- N on O's site in amorphous InGaZnO4 (cooled at 270 K/ps), at an O site originally bonded to Ga at 1.82 Å, In at 2.14 Å, In at 2.32 Å: HSE06 (relaxed in HSE06) (remark: a learned potential made the glass; not checked against measurements, and a related check on crystals missed; one site in one model) energy of the oxygen vacancy filling reaction with half a molecule of N2 (defect charge 0 unfilled and -1 filled, Fermi level at the conduction band minimum, negative if favoured) 0.45 eV, energy of the oxygen vacancy filling reaction with half a molecule of N2 (defect charge +2 unfilled and -1 filled, Fermi level at the conduction band minimum, negative if favoured) 0.51 eV